{"compound": "monoclinic ZrO2", "space_group": "P21/c", "system": "Cr on Zr's site, charge +1, spin 1/2, about C1 symmetry, nucleus: Zr with 7 O at 2.06 to 2.31 Å, 3.33 Å from the atom with the most spin", "method": "DD-PBE0 on HSE06 geometries", "remark": "not checked against measurements", "quadrupole coupling eQVzz/h of ⁹¹Zr [MHz]": -32.9}
{"compound": "hafnium zirconate", "space_group": "No. 7", "system": "La–Al complex (La_Hf–Al_Hf), polar orthorhombic phase, Hf and Zr in alternate (001) planes, charge -1, spin 1/2, about C1 symmetry, nucleus: Zr with 7 O at 2.06 to 2.29 Å, 3.55 Å from the atom with the most spin", "method": "HSE06", "remark": "this charge is never the stable one", "quadrupole coupling eQVzz/h of ⁹¹Zr [MHz]": -27.7, "field-gradient asymmetry η": 0.60, "net spin on the atom (in its Voronoi cell) [electrons]": -0.002, "net s spin on the atom (in its PAW sphere) [electrons]": -0.001, "net d spin on the atom (in its PAW sphere) [electrons]": -0.002}